Calculated properties

When Y$_2$Si$_3$As$_4$O$_3$ (P$\bar{4}$2$_1$m, No. 113) is calculated with SevenNet-0 (machine-learned potential), the incompressibility is 57 GPa.
When HgMnS2 (P3m1) is calculated with MACE-MPA-0 (machine-learned potential) (remark: not the ground state), the heat of formation is -0.3 eV/atom.
We ran DFT (LDA) on CuInAsCl (I2$_1$2$_1$2$_1$, No. 24) (ε$_{biax}$ = -1% in the (100) plane) and found that its strain energy per atom is 0.700 meV per atom and its average in-plane stress (tensile positive) is -0.483 GPa.
When InGa$_3$N$_4$ (Pm, No. 6) (uniaxially strained by -1% along [010]) is calculated with DFT-PBE, the volume per atom is 13 Å³ per atom.
We ran HSEsol on In$_2$YAlN$_4$ (Ama2, No. 40) and found that its calculated band gap is 1.7 eV.
When Fe$_6$GeSi (P4/mmm, No. 123) (ε$_{biax}$ = -1% in the (001) plane) is calculated with DFT-PBE, the lattice parameter a is 3.581 Å, the lattice parameter c is 7.321 Å, the crystallographic density D$_x$ is 7.707 g/cm³, the avg. NN distance r$_{NN}$ is 2.532 Å, the minimum first-shell distance around Fe is 2.532 Å and the distance from iron to the furthest atom in its first coordination sphere is 2.585 Å.
We ran DFT-PBE on Mg$_3$Ag (P6$_3$/mmc, No. 194) and found that its crystallographic density D$_x$ is 3.719 g/cm³, its avg. NN distance r$_{NN}$ is 3.007 Å, its lattice parameter a is 6.156 Å, its lattice parameter c is 4.919 Å and its ⟨d$_{NN}$⟩ (Ag site, 12-fold coordination) is 3.044 Å. Measurements on it find a = 4.88, c = 7.79 Å.
When Cu3Au-type MnNi$_3$ is calculated with DFT-PBEsol, the Debye characteristic temperature from elastic data is 516.2 K.
When Mg₂CaHgS₄ (R3m, No. 160) is calculated with DFT-PBE, the heat of formation is -1.2 eV/atom.
When In4P2AsSb (P-4m2) (+0.75% biaxial strain in the (001) plane) is calculated with PW91, the strain energy per atom is 0.500 meV per atom and the average in-plane stress (tensile positive) is 0.533 GPa.
When a nanosheet of MoSe$_2$ (biaxially strained in plane by +2%) is calculated with Stillinger-Weber (force field) (remark: without LO-TO splitting), the highest optical phonon frequency at Γ is 404 1/cm.
When LiMg$_6$InO$_8$ (P4/mmm, No. 123) (ε$_{biax}$ = +0.75% in the (110) plane) is calculated with DFT-PBE, the lattice parameter a is 4.314 Å, the lattice parameter c is 8.746 Å, the crystallographic density D$_x$ is 4.036 g/cm³, the avg. NN distance r$_{NN}$ is 2.100 Å, the minimum first-shell distance around Mg is 2.011 Å and the distance from magnesium to the furthest atom in its first coordination sphere is 2.362 Å.
We ran PET-OMat-S (machine-learned potential) on NdFeAgSi$_3$ (P$\bar{6}$m2, No. 187) and found that its stiffness matrix element C44 is 43.62 GPa, its isotropic Poisson ratio (VRH) is 0.356, its speed of sound (longitudinal, polycrystalline) is 4.592 km s⁻¹, its shear sound speed (polycrystalline) is 2.174 km s⁻¹ and its Debye characteristic temperature from elastic data is 285.6 K.
We ran MACE-MPA-0 (machine-learned potential) on Mg3ZnSe4 (P-6m2) and found that its incompressibility is 48 GPa.
When Li2AsTaO6 (R3) is calculated with MACE-MPA-0+D3(BJ) (machine-learned potential), the shear modulus (VRH average) is 50.38 GPa, the Young's modulus E in the Hill approximation is 127.3 GPa, the stiffness matrix element C11 is 243.4 GPa, the stiffness matrix element C12 is 99.68 GPa, the stiffness matrix element C13 is 17.29 GPa and the stiffness matrix element C33 is 127.2 GPa.
When CoZnO$_2$ (P$\bar{4}$m2, No. 115) is calculated with DFT-r2SCAN, the max. atomic spin moment m$_s$ is 2.315 Bohr magnetons.
When TiPt$_3$Al$_2$ (P$\bar{3}$m1, No. 164) is calculated with PET-OMat-S (machine-learned potential), the volume per atom is 15 Å³ per atom.
We ran HSE06@PBE on ZrSiC2 (P3m1) and found that its calculated band gap is 1.3 eV.
We ran DFT-PBE on Cs$_2$Pb$_2$Cl$_3$I$_3$ (P$\bar{4}$m2, No. 115) and found that its electron band mass is 0.51 m_0.
When HfZrSnS$_6$ (P3m1, No. 156) (under biaxial strain of +2% in the (0001) plane, other dimensions fixed) is calculated with HSE06@PBE, the calculated minimum direct band gap is 2.601 eV.
We ran DFT-PBE on monoclinic Nb6C5 (C2/m) and found that its density of electronic states g(E) within roughly 0.4 eV on either side of the Fermi level is 0.345 states/eV per atom.
We ran HSE06@PBE on Ga$_2$SeS (P3m1, No. 156) and found that its calculated minimum direct band gap is 1.898 eV.
When Ta$_2$SiGe$_3$ (Amm2, No. 38) is calculated with RPBE, the density of electronic states g(E) within roughly 0.2 eV on either side of the Fermi level is 0.292 states/eV per atom.
We ran DFT-PBE on Pd2HgAg (C2/m) and found that its lattice parameter a is 9.349 Å, its lattice parameter b is 2.986 Å, its lattice parameter c is 5.042 Å, its crystallographic density D$_x$ is 12.54 g/cm³, its avg. NN distance r$_{NN}$ is 2.850 Å and its β (conventional cell) is 101.1 degrees.